formula	case	functional	remark	k$_{B}$ T² d ln k$_{des}$/dT for the gaseous product at 400 °C [eV]	decadic logarithm of the rate constant for release of the gaseous product from the surface in s⁻¹ at 400 °C
a-SiO$_{2}$ (4.1 OH/nm²)	reaction [C2H3O2]* + MoOF4 → F* + [C2H3O2]MoOF3 at a full inhibitor layer of acetic acid (bound by AcOH + OH* → C2H3O2* + H2O; 3.4 per nm²), supercell area 1.45 nm², p$_{gas}$ = 10 Pa	transition-state theory on optB88-vdW//r²SCAN+rVV10	not checked against measurements; one patch of a glass that a learned potential made; the slab has a lower form; with estimated vibrations	1.13	10.8